Relaxed structures from a DFT study of interstitial H near the interface of Al2O3 on In0.5Ga0.5As(110)

They can include metastable forms and reference structures, such as a clean host or a free molecule. Learned potentials proposed many of the starting structures, and made any amorphous part.

A periodic cell (Al60As54Ga30H5In24O90, net moment 1 μB), relaxed in r2SCAN:
263
Lattice="11.849 0 0 0 12.4576 0 0.4713 -0.3127 30.4117" pbc="T T T"
As 1.658 4.139 0.121
As 1.626 8.25 0.165
As 7.351 8.272 0.169
As 1.644 -0.001 0.277
As 7.81 4.157 0.427
Ga 3.091 6.208 0.47
Ga 9.062 1.914 0.647
Ga 8.889 6.467 0.659
Ga 8.927 10.037 0.724
Ga 2.776 2.114 0.843
Ga 2.741 10.314 0.786
As 7.72 12.292 0.793
H 8.53 12.305 2.074
In 0.229 4.137 2.336
In 0.279 8.237 2.421
In 6.109 4.182 2.49
As 10.45 6.211 2.539
In 6.047 8.223 2.453
In 0.177 12.37 2.459
As 10.489 2.04 2.619
As 4.454 2.13 2.618
As 4.423 6.178 2.569
As 4.397 10.273 2.594
As 10.447 10.257 2.628
In 5.84 12.41 2.691
Ga 8.995 2.034 4.634
As 1.694 4.128 4.563
As 7.675 4.13 4.598
Ga 9.06 6.196 4.617
As 1.741 8.229 4.607
As 7.647 8.237 4.554
Ga 8.987 10.319 4.64
As 1.713 12.408 4.602
As 7.602 -0.046 4.663
Ga 3.062 2.064 4.695
Ga 3.125 6.164 4.654
Ga 3.067 10.318 4.688
In 11.876 -0.046 6.628
As 4.472 2.07 6.745
As 10.335 2.05 6.72
In 0.123 4.103 6.662
In 6.09 4.122 6.695
As 4.46 6.17 6.723
As 10.376 6.178 6.715
In 6.084 8.224 6.662
In 0.121 8.253 6.664
As 4.496 10.296 6.703
As 10.337 10.309 6.705
In 6.04 -0.036 6.775
H 2.802 -0.012 7.17
As 1.927 -0.044 8.488
As 7.648 -0.04 8.834
Ga 9.003 2.041 8.823
Ga 3.126 2.136 8.846
As 1.683 4.13 8.785
As 7.648 4.112 8.809
Ga 3.072 6.18 8.771
Ga 9.025 6.179 8.807
As 1.691 8.237 8.768
As 7.653 8.242 8.769
Ga 3.138 10.234 8.774
Ga 8.995 10.329 8.786
In 11.993 -0.042 10.796
As 4.451 6.169 10.817
As 4.494 10.313 10.813
As 10.354 10.342 10.836
In 6.037 -0.028 10.907
As 4.452 2.048 10.931
As 10.36 2.028 10.895
In 6.064 4.112 10.906
In 11.966 4.094 10.901
As 10.374 6.176 10.897
In 6.065 8.223 10.857
In 11.961 8.266 10.871
Ga 8.908 10.358 12.847
As 1.771 -0.077 12.891
Ga 3.105 6.177 12.873
As 1.754 8.263 12.911
Ga 3.16 10.323 12.87
As 7.585 -0.006 13.013
Ga 3.114 2.017 13.031
Ga 8.977 2.039 12.975
As 1.759 4.097 12.957
As 7.606 4.122 13.029
Ga 8.997 6.177 12.972
As 7.614 8.229 12.964
In 11.859 -0.105 14.833
In 11.944 8.335 14.948
As 10.265 10.3 14.851
As 4.57 10.396 14.882
As 10.453 2.048 14.978
In 12.039 4.103 15.049
As 4.37 6.169 14.984
As 10.435 6.177 15.005
In 5.995 8.218 15.046
In 5.998 4.094 15.14
As 4.45 2.003 15.165
In 6.23 -0.002 15.309
Ga 2.607 6.468 16.693
Ga 3.018 10.335 16.746
As 1.589 -0.079 16.922
Ga 8.918 10.273 16.917
Ga 2.791 2.036 17.021
As 7.921 3.837 16.992
Ga 9.016 6.029 17.012
As 7.571 8.069 17.168
As 1.382 8.502 17.156
Ga 9.596 1.768 17.308
As 1.498 4.269 17.329
As 7.808 -0.015 17.44
H 3.986 10.466 17.992
H 7.173 3.985 18.303
O 3.584 6.637 18.33
O 10.326 9.985 18.28
O 10.812 2.817 18.456
O 3.397 1.443 18.9
O 9.973 5.541 18.86
O 10.464 0.483 19.031
O 4.975 4.058 19.138
Al 11.339 4.434 19.092
Al 10.978 11.34 19.197
Al 2.1 0.136 19.288
Al 3.782 5.276 19.401
Al 3.857 7.84 19.584
Al 7.034 8.434 19.613
O 5.156 9.019 19.576
Al 9.734 9.097 19.717
O 8.042 9.865 19.679
O 0.785 11.176 19.73
O 8.758 7.655 19.879
Al 11.165 1.817 19.964
Al 4.019 2.675 19.994
O 6.26 11.556 20.068
O 2.771 4.074 20.239
O 1.103 1.356 20.275
Al 8.995 6.02 20.256
Al 4.847 10.606 20.326
O 3.191 11.276 20.255
O 5.93 2.289 20.414
Al 6.239 4.006 20.393
O 0.706 5.696 20.417
O 2.292 8.36 20.356
O 7.342 5.38 20.538
O 4.512 6.489 20.529
Al 1.877 10.103 20.539
O 10.943 3.6 20.743
O 11.281 8.536 20.661
Al 6.307 0.665 20.761
O 10.063 10.739 20.757
Al 8.092 11.189 20.76
Al 0.781 7.389 20.899
O 8.039 0.516 21.108
O 6.687 7.938 21.388
Al 1.654 4.605 21.5
Al 5.932 6.311 21.609
O 10.664 1.182 21.689
O 3.544 2.137 21.681
Al 1.854 1.776 21.804
O 5.441 4.488 21.92
O 9.821 5.923 21.877
Al 11.168 9.946 21.97
O 5.236 0.402 22.083
O 4.966 10.175 22.102
Al 9.005 1.397 22.233
Al 10.207 4.191 22.248
O 1.177 9.961 22.155
O 7.75 10.473 22.391
O 1.134 3.191 22.533
Al 6.445 9.245 22.544
O 8.739 3.132 22.608
O 2.616 5.432 22.723
O 0.561 7.075 22.713
O 1.411 0.489 22.968
Al 4.816 1.964 23.003
Al 10.62 7.145 23.005
Al 11.463 0.412 23.062
O 5.191 6.585 23.179
O 10.407 8.873 23.174
Al 4.749 11.594 23.239
Al 4.316 5.019 23.343
O 11.023 11.234 23.297
O 8.929 0.426 23.714
O 11.125 4.378 23.732
Al 1.955 9.657 23.717
O 2.883 8.175 23.827
O 6.445 1.956 23.893
Al 1.954 6.614 23.919
Al 7.947 11.372 23.947
Al 7.589 3.292 24.111
O 4.268 3.409 24.055
O 3.199 10.886 24.139
O 4.084 0.725 24.168
O 6.126 8.732 24.181
O 6.248 11.674 24.192
Al 0.462 2.986 24.314
O 11.174 1.549 24.374
Al 4.519 7.645 24.407
Al 2.339 0.556 24.497
O 10.12 6.71 24.629
Al 10.704 10.027 24.596
O 6.924 4.75 24.65
O 3.589 6.022 24.916
O 0.684 9.669 24.91
O 2.056 2.229 24.971
O 8.849 10.257 24.956
Al 9.497 1.267 25.233
Al 5.996 0.654 25.279
O 8.815 2.91 25.349
Al 11.226 5.33 25.273
O 0.898 6.394 25.395
Al 3.688 2.784 25.591
O 12.085 3.835 25.873
Al 6.545 8.512 25.899
O 2.043 -0.21 26.048
O 7.715 0.458 25.965
Al 3.319 11.022 25.978
O 7.516 7.014 26.07
O 4.812 8.178 26.13
Al 9.266 7.032 26.161
O 5.022 1.806 26.343
Al 6.846 5.311 26.282
O 4.927 11.466 26.312
O 10.762 10.321 26.367
Al 3.773 5.607 26.648
O 2.986 3.984 26.749
O 10.187 5.644 26.768
O 2.513 9.705 26.827
Al 0.644 9.947 26.767
Al 8.974 10.098 26.786
O 10.08 1.409 26.884
O 7.127 9.82 26.928
O 5.368 5.433 27.075
Al 1.175 6.82 27.143
Al 8.979 3.05 27.153
Al 1.317 3.667 27.275
O 9.443 8.371 27.289
O 2.893 6.96 27.437
O 7.729 4.312 27.479
Al 3.73 8.564 27.525
O 12.14 8.278 27.581
Al 7.917 0.34 27.731
Al 5.75 10.736 27.699
Al 1.754 0.312 27.836
O 0.939 1.968 27.825
O 0.733 5.276 27.955
O 0.489 11.451 27.962
O 9.07 11.464 27.982
Al 4.964 1.219 28.09
O 3.396 0.56 28.232
Al 11.081 1.85 28.245
O 6.279 -0.12 28.305
O 8.03 1.994 28.27
O 10.399 3.501 28.317
Al 10.848 5.206 28.357
O 4.728 9.585 28.491
Al 10.659 8.253 28.624
Al 10.717 11.478 28.791
Al 6.945 3.329 28.853
O 5.423 2.58 29.036
O 10.505 6.605 29.355
O 10.693 0.705 29.507
O 10.579 9.811 29.494
H 4.642 5.906 29.742

A periodic cell (Al60As54Ga30H5In24O90, charge +1), relaxed in r2SCAN:
263
Lattice="11.849 0 0 0 12.4576 0 0.4713 -0.3127 30.4117" pbc="T T T"
As 1.667 4.13 0.115
As 1.634 8.234 0.158
As 7.356 8.266 0.163
As 1.647 12.442 0.287
As 7.819 4.146 0.418
Ga 3.099 6.196 0.461
Ga 9.073 1.904 0.629
Ga 8.894 6.459 0.644
Ga 8.933 10.034 0.714
Ga 2.783 2.103 0.828
Ga 2.745 10.3 0.772
As 7.731 12.284 0.794
H 8.542 12.3 2.074
In 0.235 4.125 2.32
In 0.278 8.22 2.399
In 6.059 8.212 2.442
In 6.121 4.172 2.47
As 10.451 6.196 2.532
In 0.183 12.357 2.464
As 10.497 2.03 2.611
As 4.467 2.122 2.605
As 4.439 6.166 2.558
As 10.456 10.245 2.623
As 4.411 10.26 2.58
In 5.848 12.401 2.677
As 7.664 8.235 4.543
Ga 8.999 2.034 4.614
As 1.705 4.114 4.55
As 7.669 4.118 4.591
Ga 3.147 6.14 4.638
Ga 9.062 6.18 4.605
As 1.753 8.198 4.584
Ga 3.064 10.28 4.647
Ga 9.007 10.316 4.633
As 1.758 12.392 4.597
Ga 3.081 2.061 4.671
As 7.611 12.404 4.653
In 11.913 -0.031 6.575
In 0.127 4.106 6.637
In 0.125 8.241 6.618
As 4.461 2.034 6.739
As 10.348 2.048 6.691
In 6.097 4.093 6.697
As 4.478 6.151 6.714
As 10.377 6.174 6.705
In 6.121 8.191 6.651
As 4.528 10.301 6.653
As 10.378 10.319 6.694
In 6.083 -0.027 6.779
Ga 3.398 9.864 8.741
As 7.685 -0.047 8.831
As 1.481 0.327 8.776
Ga 9.033 2.038 8.805
Ga 3.128 2.177 8.819
As 1.679 4.147 8.769
As 7.664 4.098 8.803
Ga 3.104 6.144 8.764
Ga 9.039 6.17 8.8
As 1.678 8.176 8.75
As 7.677 8.242 8.765
Ga 9.031 10.326 8.769
H 2.417 11.563 8.81
As 4.471 6.152 10.813
As 4.531 10.301 10.824
As 10.368 10.324 10.836
In 6.069 -0.017 10.892
As 4.449 2.029 10.905
As 10.338 2.066 10.917
In 6.081 4.086 10.903
In 11.988 4.101 10.909
As 10.385 6.174 10.889
In 6.108 8.189 10.868
In 11.983 8.256 10.897
In 11.904 -0.018 10.972
As 1.777 -0.095 12.934
Ga 3.132 6.153 12.88
As 1.766 8.232 12.924
Ga 3.145 10.292 12.871
Ga 8.921 10.356 12.854
As 7.591 -0.011 13.012
Ga 3.124 2.007 13.025
Ga 8.969 2.047 13.002
As 1.77 4.085 12.962
As 7.606 4.122 13.033
Ga 9.015 6.166 12.975
As 7.638 8.226 12.973
In 11.861 -0.117 14.883
As 10.268 10.292 14.858
As 4.582 10.389 14.856
As 10.456 2.039 14.993
As 4.386 6.162 14.99
As 10.44 6.164 15.009
In 11.94 8.323 14.959
In 12.045 4.091 15.057
In 6.006 8.212 15.052
As 4.458 2.002 15.157
In 6.012 4.089 15.157
In 6.23 -0.004 15.309
Ga 2.614 6.462 16.696
Ga 3.035 10.327 16.73
As 1.623 -0.081 16.919
Ga 8.91 10.265 16.925
Ga 2.802 2.045 17.026
As 7.931 3.824 16.999
Ga 9.018 6.019 17.023
As 1.396 8.504 17.149
As 7.573 8.063 17.171
Ga 9.617 1.744 17.34
As 1.505 4.269 17.326
As 7.802 -0.023 17.435
H 4.019 10.458 17.96
H 7.155 3.99 18.29
O 3.586 6.638 18.332
O 10.322 9.99 18.278
O 10.829 2.827 18.459
O 3.397 1.45 18.897
O 9.972 5.546 18.858
O 10.466 0.495 19.011
O 4.979 4.061 19.14
Al 11.344 4.446 19.109
Al 10.97 11.346 19.2
Al 2.099 0.138 19.29
Al 3.79 5.28 19.408
Al 3.855 7.842 19.587
Al 7.031 8.438 19.618
O 5.155 9.022 19.574
Al 9.732 9.099 19.717
O 8.04 9.869 19.678
O 0.78 11.183 19.724
O 8.754 7.657 19.871
Al 11.168 1.826 19.968
Al 4.019 2.679 19.995
O 6.258 11.558 20.067
O 2.769 4.08 20.235
O 3.188 11.271 20.239
O 1.103 1.359 20.273
Al 8.992 6.024 20.256
O 2.285 8.36 20.349
Al 4.846 10.607 20.329
O 5.928 2.29 20.415
Al 6.239 4.006 20.4
O 0.696 5.692 20.407
O 7.341 5.381 20.537
O 4.513 6.494 20.532
Al 1.869 10.103 20.532
O 10.934 3.602 20.747
O 11.277 8.54 20.657
Al 6.304 0.666 20.765
O 10.061 10.747 20.755
Al 8.085 11.19 20.765
Al 0.774 7.388 20.896
O 8.038 0.518 21.104
O 6.688 7.941 21.39
Al 1.652 4.607 21.499
Al 5.932 6.313 21.613
O 10.66 1.179 21.682
O 3.542 2.14 21.679
Al 1.852 1.779 21.804
O 5.44 4.491 21.923
O 9.816 5.927 21.875
Al 11.163 9.949 21.971
O 5.229 0.402 22.082
O 1.172 9.964 22.15
O 4.962 10.175 22.101
Al 9.001 1.398 22.231
Al 10.197 4.194 22.25
O 7.746 10.475 22.394
O 1.131 3.194 22.53
Al 6.442 9.247 22.548
O 8.732 3.132 22.608
O 2.614 5.436 22.719
O 0.556 7.074 22.707
O 1.408 0.49 22.964
Al 4.812 1.965 23.003
Al 10.615 7.147 23.005
Al 11.46 0.413 23.059
O 5.188 6.588 23.18
O 10.404 8.876 23.173
Al 4.744 11.593 23.24
Al 4.314 5.022 23.345
O 11.019 11.236 23.298
O 8.924 0.427 23.713
O 11.12 4.381 23.729
Al 1.949 9.658 23.713
O 2.878 8.177 23.826
O 6.439 1.955 23.894
Al 1.95 6.615 23.917
Al 7.941 11.375 23.952
Al 7.582 3.292 24.111
O 4.263 3.41 24.053
O 3.194 10.886 24.135
O 4.081 0.727 24.169
O 6.12 8.735 24.183
O 6.241 11.673 24.195
Al 0.457 2.989 24.31
O 11.17 1.552 24.368
Al 4.514 7.648 24.407
Al 2.336 0.559 24.493
O 10.114 6.712 24.628
Al 10.699 10.03 24.597
O 6.915 4.75 24.652
O 3.585 6.024 24.915
O 0.68 9.672 24.909
O 2.05 2.232 24.97
O 8.845 10.258 24.958
Al 9.495 1.268 25.229
Al 5.988 0.655 25.278
O 8.81 2.91 25.349
Al 11.22 5.333 25.269
O 0.893 6.394 25.392
Al 3.684 2.786 25.589
O 12.076 3.837 25.869
Al 6.541 8.512 25.9
O 2.044 -0.208 26.044
O 7.707 0.455 25.963
Al 3.315 11.017 25.972
O 7.51 7.014 26.071
O 4.807 8.18 26.131
Al 9.26 7.032 26.159
O 5.013 1.804 26.348
Al 6.839 5.312 26.283
O 4.918 11.466 26.318
O 10.759 10.321 26.373
Al 3.771 5.608 26.646
O 2.983 3.986 26.747
O 10.182 5.646 26.766
O 2.508 9.705 26.826
Al 0.642 9.945 26.765
Al 8.967 10.098 26.787
O 10.077 1.406 26.881
O 7.121 9.819 26.933
O 5.363 5.433 27.081
Al 1.172 6.818 27.139
Al 8.973 3.047 27.151
Al 1.313 3.668 27.263
O 9.438 8.37 27.29
O 2.889 6.96 27.439
O 7.722 4.309 27.48
Al 3.724 8.564 27.524
O 12.138 8.276 27.582
Al 7.908 0.336 27.729
Al 5.742 10.733 27.703
Al 1.751 0.319 27.816
O 0.936 1.972 27.821
O 0.731 5.273 27.954
O 0.489 11.457 27.96
O 9.064 11.463 27.985
Al 4.955 1.215 28.092
Al 11.078 1.852 28.238
O 6.271 -0.123 28.31
O 3.383 0.565 28.251
O 8.025 1.989 28.27
O 10.392 3.5 28.316
Al 10.845 5.204 28.35
O 4.718 9.584 28.5
Al 10.657 8.251 28.619
Al 6.938 3.324 28.848
Al 10.715 11.478 28.779
O 5.417 2.573 29.046
O 10.505 6.602 29.355
O 10.691 0.707 29.505
O 10.58 9.81 29.491
H 4.656 5.895 29.741

A periodic cell (Al60As54Ga30H5In24O90, charge +1), relaxed in r2SCAN:
263
Lattice="11.849 0 0 0 12.4576 0 0.4713 -0.3127 30.4117" pbc="T T T"
As 1.665 4.127 0.113
As 1.632 8.231 0.161
As 7.354 8.268 0.16
As 1.644 12.436 0.286
As 7.818 4.147 0.418
Ga 3.097 6.192 0.461
Ga 9.069 1.903 0.629
Ga 8.892 6.462 0.643
Ga 8.933 10.033 0.713
Ga 2.777 2.098 0.828
Ga 2.745 10.296 0.774
As 7.727 12.284 0.793
H 8.538 12.299 2.073
In 0.224 4.129 2.312
In 0.282 8.224 2.407
In 6.055 8.208 2.439
In 6.12 4.168 2.471
As 10.448 6.203 2.532
In 0.18 12.357 2.463
As 10.495 2.028 2.61
As 4.463 2.119 2.607
As 4.437 6.163 2.558
As 10.452 10.243 2.624
As 4.409 10.257 2.581
In 5.845 12.397 2.676
As 1.702 4.136 4.539
Ga 9.013 2.011 4.623
As 7.69 4.105 4.581
Ga 3.144 6.164 4.638
Ga 9.059 6.183 4.605
As 1.751 8.219 4.594
As 7.637 8.222 4.552
Ga 8.984 10.294 4.623
As 1.754 12.403 4.597
Ga 3.056 2.079 4.659
Ga 3.083 10.3 4.662
As 7.606 12.395 4.653
In 0.123 4.091 6.615
In 0.124 8.225 6.638
In 11.908 12.375 6.574
As 4.498 2.047 6.705
As 10.372 2.018 6.706
In 6.125 4.13 6.68
As 4.476 6.162 6.713
As 10.376 6.159 6.705
In 6.087 8.23 6.667
As 4.482 10.311 6.696
As 10.348 10.287 6.676
In 6.077 -0.065 6.779
Ga 3.134 10.17 8.746
As 7.682 -0.055 8.829
H 2.428 0.781 8.758
Ga 9.036 2.022 8.803
Ga 3.377 2.474 8.826
As 7.672 4.091 8.801
As 1.662 4.165 8.769
Ga 3.102 6.187 8.764
Ga 9.038 6.167 8.799
As 1.688 8.192 8.75
As 7.668 8.234 8.764
Ga 9.025 10.312 8.768
As 1.484 12.02 8.768
As 4.471 6.164 10.813
As 4.49 10.313 10.784
In 6.067 -0.055 10.89
As 4.49 2.042 10.943
As 10.367 2.03 10.896
In 6.111 4.125 10.916
In 11.986 4.085 10.929
As 10.384 6.157 10.89
In 6.077 8.229 10.852
In 11.983 8.237 10.876
As 10.341 10.292 10.85
In 11.91 -0.075 10.967
As 1.78 -0.084 12.936
Ga 3.131 6.178 12.879
As 1.768 8.254 12.912
Ga 3.169 10.312 12.856
Ga 8.902 10.335 12.863
As 7.588 -0.019 13.012
Ga 3.102 2.027 13.043
Ga 8.987 2.022 12.989
As 1.769 4.106 12.972
As 7.63 4.109 13.04
Ga 9.015 6.17 12.975
As 7.615 8.214 12.963
In 11.861 -0.115 14.882
As 10.268 10.291 14.856
As 4.582 10.386 14.861
As 10.454 2.038 14.993
As 4.386 6.159 14.989
As 10.44 6.173 15.008
In 11.949 8.327 14.951
In 12.035 4.095 15.063
In 6.005 8.209 15.054
As 4.458 2.001 15.159
In 6.014 4.086 15.153
In 6.23 -0.01 15.31
Ga 2.615 6.46 16.696
Ga 3.036 10.325 16.733
As 1.623 -0.083 16.92
Ga 8.914 10.264 16.924
Ga 2.799 2.043 17.027
As 7.931 3.826 16.997
Ga 9.018 6.022 17.023
As 1.395 8.502 17.147
As 7.574 8.063 17.172
Ga 9.615 1.742 17.342
As 1.503 4.268 17.327
As 7.803 -0.025 17.436
H 4.015 10.456 17.966
H 7.153 3.996 18.286
O 3.586 6.636 18.332
O 10.324 9.989 18.279
O 10.827 2.826 18.459
O 3.397 1.449 18.896
O 9.973 5.545 18.858
O 10.468 0.494 19.011
O 4.98 4.06 19.14
Al 11.345 4.445 19.109
Al 10.972 11.345 19.201
Al 2.1 0.137 19.29
Al 3.791 5.279 19.409
Al 3.857 7.841 19.587
Al 7.032 8.437 19.619
O 5.157 9.02 19.575
Al 9.734 9.098 19.717
O 8.042 9.868 19.678
O 0.782 11.182 19.724
O 8.755 7.656 19.873
Al 11.169 1.825 19.968
Al 4.02 2.677 19.995
O 6.26 11.557 20.068
O 2.77 4.079 20.235
O 3.19 11.271 20.24
O 1.104 1.358 20.273
Al 8.993 6.023 20.256
O 2.287 8.359 20.349
Al 4.847 10.606 20.329
O 5.93 2.288 20.414
Al 6.24 4.005 20.401
O 0.697 5.691 20.408
O 7.342 5.38 20.538
O 4.515 6.493 20.532
Al 1.871 10.102 20.533
O 10.936 3.601 20.747
O 11.278 8.539 20.657
Al 6.305 0.665 20.765
O 10.063 10.746 20.755
Al 8.086 11.189 20.765
Al 0.776 7.387 20.896
O 8.039 0.517 21.104
O 6.689 7.939 21.391
Al 1.653 4.606 21.5
Al 5.933 6.312 21.614
O 10.661 1.177 21.682
O 3.543 2.138 21.679
Al 1.854 1.778 21.804
O 5.44 4.49 21.923
O 9.817 5.926 21.875
Al 11.165 9.948 21.971
O 5.232 0.401 22.082
O 4.963 10.174 22.102
Al 9.003 1.396 22.231
O 1.174 9.962 22.15
Al 10.199 4.193 22.251
O 7.748 10.474 22.394
O 1.133 3.193 22.53
Al 6.443 9.245 22.549
O 8.734 3.131 22.608
O 2.615 5.435 22.719
O 0.558 7.073 22.707
O 1.41 0.489 22.964
Al 4.813 1.964 23.003
Al 10.616 7.146 23.005
Al 11.462 0.412 23.059
O 5.189 6.587 23.18
O 10.405 8.874 23.173
Al 4.745 11.593 23.24
Al 4.315 5.021 23.346
O 11.021 11.234 23.298
O 8.925 0.426 23.713
O 11.122 4.38 23.729
Al 1.95 9.657 23.713
O 2.879 8.175 23.826
O 6.44 1.954 23.895
Al 1.952 6.614 23.917
Al 7.942 11.374 23.952
Al 7.584 3.291 24.112
O 4.264 3.409 24.054
O 3.195 10.885 24.136
O 4.082 0.726 24.168
O 6.121 8.733 24.183
O 6.242 11.671 24.195
Al 0.458 2.988 24.31
O 11.171 1.551 24.369
Al 4.515 7.647 24.407
Al 2.338 0.558 24.493
O 10.115 6.71 24.628
Al 10.701 10.028 24.598
O 6.917 4.749 24.651
O 3.586 6.023 24.916
O 0.681 9.671 24.91
O 2.052 2.23 24.97
O 8.847 10.257 24.958
Al 9.496 1.267 25.23
Al 5.989 0.653 25.279
O 8.812 2.908 25.349
Al 11.221 5.332 25.269
O 0.894 6.394 25.392
Al 3.685 2.785 25.59
O 12.078 3.836 25.87
Al 6.542 8.511 25.901
O 2.046 -0.209 26.045
O 7.708 0.455 25.964
Al 3.317 11.016 25.972
O 7.511 7.012 26.071
O 4.808 8.178 26.131
Al 9.261 7.031 26.159
O 5.014 1.803 26.348
Al 6.84 5.311 26.282
O 4.92 11.466 26.318
O 10.76 10.32 26.373
Al 3.772 5.607 26.647
O 2.984 3.985 26.748
O 10.183 5.645 26.766
O 2.509 9.704 26.826
Al 0.643 9.945 26.765
Al 8.969 10.097 26.787
O 10.078 1.405 26.881
O 7.122 9.818 26.933
O 5.365 5.431 27.081
Al 1.173 6.817 27.139
Al 8.974 3.047 27.151
Al 1.314 3.668 27.264
O 9.439 8.369 27.289
O 2.89 6.959 27.44
O 7.723 4.308 27.48
Al 3.726 8.563 27.524
O 12.14 8.275 27.582
Al 7.909 0.336 27.729
Al 5.744 10.732 27.704
Al 1.752 0.318 27.816
O 0.936 1.971 27.821
O 0.732 5.273 27.954
O 0.49 11.457 27.96
O 9.064 11.463 27.985
Al 4.956 1.214 28.093
Al 11.079 1.851 28.239
O 6.272 -0.124 28.31
O 3.384 0.565 28.252
O 8.026 1.989 28.27
O 10.393 3.499 28.317
Al 10.846 5.203 28.35
O 4.719 9.583 28.5
Al 10.658 8.251 28.618
Al 6.938 3.323 28.847
Al 10.716 11.478 28.779
O 5.418 2.572 29.047
O 10.505 6.602 29.355
O 10.691 0.706 29.506
O 10.58 9.81 29.491
H 4.653 5.89 29.741
